Q: What does GGA-PBEsol give for Cu2GeS3 (copper germanium sulfide) (space group Imm2, No. 44)?
A: The B0 is 85 GPa.

Task: estimate the rigid-ion Morse (force field) result for CaZrO3 (calcium zirconate) (space group R-3, No. 148).
Answer: B0 142 GPa
When CaZrO3 (Pnma) is measured, the bulk modulus is 154 GPa.